Compound; System; Functional; Remark; Maxwellian-averaged ionization rate coefficient at an electron temperature of 2 eV [m³/s]; Maxwellian-averaged ionization rate coefficient at an electron temperature of 3 eV [m³/s]; Maxwellian-averaged ionization rate coefficient at an electron temperature of 5 eV [m³/s]; Maxwellian-averaged ionization rate coefficient at an electron temperature of 10 eV [m³/s]
gaseous PdOF; name: fluorooxopalladium; binary-encounter-Bethe (BEB) theory on Hartree-Fock orbitals with an ωB97M-V threshold; "not checked against measurements; Hartree-Fock's electronic state may differ from DFT's"; 5.3e-17; 6.2e-16; 5.4e-15; 3.5e-14
gaseous GaH3(OMe2); name: (dimethyl ether)trihydridogallium; binary-encounter-Bethe (BEB) theory on Hartree-Fock orbitals with an ωB97M-V threshold; not checked against measurements; 3e-16; 2.4e-15; 1.5e-14; 7.7e-14
gaseous SbMe2(NHMe); name: dimethyl(methylamido)antimony; binary-encounter-Bethe (BEB) theory on Hartree-Fock orbitals with an ωB97M-V threshold; not checked against measurements; 7e-16; 4.5e-15; 2.5e-14; 1.2e-13
gaseous ReH2; name: rhenium dihydride; binary-encounter-Bethe (BEB) theory on Hartree-Fock orbitals with an ωB97M-V threshold; "not checked against measurements; Hartree-Fock's electronic state may differ from DFT's; a ground state's spin is unsure"; 2.8e-16; 2.1e-15; 1.2e-14; 5.4e-14
gaseous SiCpH3; name: (cyclopentadienyl)silane; binary-encounter-Bethe (BEB) theory on Hartree-Fock orbitals with an ωB97M-V threshold; not checked against measurements; 5.2e-16; 3.6e-15; 2.2e-14; 1.1e-13
gaseous PbS2; name: lead disulfide; binary-encounter-Bethe (BEB) theory on Hartree-Fock orbitals with an ωB97M-V threshold; "not checked against measurements; too low, as an outer core shell is left out"; 6.2e-16; 4.4e-15; 2.4e-14; 1e-13
gaseous GaH3(CO); name: carbonyltrihydridogallium; binary-encounter-Bethe (BEB) theory on Hartree-Fock orbitals with an ωB97M-V threshold; not checked against measurements; 1.7e-16; 1.4e-15; 9.3e-15; 4.8e-14
gaseous MoCl5(NMe3); name: pentachloro(trimethylamine)molybdenum; binary-encounter-Bethe (BEB) theory on Hartree-Fock orbitals with an ωB97M-V threshold; "not checked against measurements; its ionization threshold is unsure; Hartree-Fock's electronic state may differ from DFT's"; 6.6e-16; 5.4e-15; 3.7e-14; 2e-13
gaseous ZrCl3(NEtMe); name: trichloro(ethylmethylamido)zirconium; binary-encounter-Bethe (BEB) theory on Hartree-Fock orbitals with an ωB97M-V threshold; "not checked against measurements; Hartree-Fock's electronic state may differ from DFT's"; 3.8e-16; 3.5e-15; 2.6e-14; 1.5e-13
gaseous Ti(OMe)4(OH2); name: aquatetramethoxotitanium; binary-encounter-Bethe (BEB) theory on Hartree-Fock orbitals with an ωB97M-V threshold; "not checked against measurements; Hartree-Fock's electronic state may differ from DFT's"; 2.9e-16; 2.8e-15; 2.1e-14; 1.3e-13
gaseous CH2(SiH3)2; name: 1,3-disilapropane; binary-encounter-Bethe (BEB) theory on Hartree-Fock orbitals with an ωB97M-V threshold; not checked against measurements; 1.8e-16; 1.9e-15; 1.4e-14; 7.9e-14
gaseous InMe(OiPr); name: isopropoxo(methyl)indium; binary-encounter-Bethe (BEB) theory on Hartree-Fock orbitals with an ωB97M-V threshold; not checked against measurements; 6.1e-16; 3.8e-15; 2.2e-14; 1.1e-13